{"formula": "VPd5Zn4 intermetallic", "sg": "#123", "xc": "r²SCAN", "V 3d projected DOS at the Fermi level (states/eV per V atom)": 1.12, "Pd 4d projected DOS at the Fermi level (states/eV per Pd atom)": 0.13, "Zn 3d projected DOS at the Fermi level (states/eV per Zn atom)": 0.006}
{"formula": "Cu2Au4Al3", "sg": "C2/c", "xc": "r²SCAN", "Cu 3d projected DOS at the Fermi level (states/eV per Cu atom)": 0.074, "Au 5d projected DOS at the Fermi level (states/eV per Au atom)": 0.077, "Al 3p projected DOS at the Fermi level (states/eV per Al atom)": 0.32}
{"formula": "SrLaPd10", "sg": "Pmmm", "xc": "r²SCAN", "Sr 4d projected DOS at the Fermi level (states/eV per Sr atom)": 0.17, "La 5d projected DOS at the Fermi level (states/eV per La atom)": 0.21, "La 4f projected DOS at the Fermi level (states/eV per La atom)": 0.030, "Pd 4d projected DOS at the Fermi level (states/eV per Pd atom)": 0.96}
{"formula": "tantalum gallium nitride (Ta10Ga6N)", "sg": "#162", "xc": "r²SCAN", "Ta 5d projected DOS at the Fermi level (states/eV per Ta atom)": 0.47, "Ga 4s projected DOS at the Fermi level (states/eV per Ga atom)": 0.006, "Ga 4p projected DOS at the Fermi level (states/eV per Ga atom)": 0.063, "N 2p projected DOS at the Fermi level (states/eV per N atom)": 0.015}
{"formula": "TmP", "sg": "Fm-3m", "xc": "r²SCAN", "Tm 5d projected DOS at the Fermi level (states/eV per Tm atom)": 0.076, "P 3p projected DOS at the Fermi level (states/eV per P atom)": 0.076}
{"formula": "Pd3In2 intermetallic", "sg": "#194", "xc": "r²SCAN", "Pd 4d projected DOS at the Fermi level (states/eV per Pd atom)": 0.14, "In 5s projected DOS at the Fermi level (states/eV per In atom)": 0.053, "In 5p projected DOS at the Fermi level (states/eV per In atom)": 0.30}
{"formula": "Mg4AuGa", "sg": "R-3m", "xc": "r²SCAN", "Au 5d projected DOS at the Fermi level (states/eV per Au atom)": 0.023, "Ga 4s projected DOS at the Fermi level (states/eV per Ga atom)": 0.048, "Ga 4p projected DOS at the Fermi level (states/eV per Ga atom)": 0.80}
{"formula": "Sr6Pt2Ag", "sg": "P-31m", "xc": "r²SCAN", "Sr 4d projected DOS at the Fermi level (states/eV per Sr atom)": 0.48, "Pt 5d projected DOS at the Fermi level (states/eV per Pt atom)": 0.048, "Ag 4d projected DOS at the Fermi level (states/eV per Ag atom)": 0.013}
{"formula": "Sc3AuAl3Sn2 intermetallic", "sg": "#189", "xc": "r²SCAN", "Sc 3d projected DOS at the Fermi level (states/eV per Sc atom)": 1.18, "Au 5d projected DOS at the Fermi level (states/eV per Au atom)": 0.22, "Al 3p projected DOS at the Fermi level (states/eV per Al atom)": 0.31, "Sn 5s projected DOS at the Fermi level (states/eV per Sn atom)": 0.036, "Sn 5p projected DOS at the Fermi level (states/eV per Sn atom)": 0.25}
{"formula": "TiTaP", "sg": "Pnma", "xc": "r²SCAN", "Ti 3d projected DOS at the Fermi level (states/eV per Ti atom)": 0.82, "Ta 5d projected DOS at the Fermi level (states/eV per Ta atom)": 0.41, "P 3p projected DOS at the Fermi level (states/eV per P atom)": 0.074}
{"formula": "lanthanum cobalt tin antimonide (LaCo2SnSb)", "sg": "#129", "xc": "r²SCAN", "Sb 5p projected DOS at the Fermi level (states/eV per Sb atom)": 0.25}
{"formula": "DyPd2Si2", "sg": "I4/mmm", "xc": "r²SCAN", "Dy 5d projected DOS at the Fermi level (states/eV per Dy atom)": 0.57, "Pd 4d projected DOS at the Fermi level (states/eV per Pd atom)": 0.31, "Si 3p projected DOS at the Fermi level (states/eV per Si atom)": 0.31}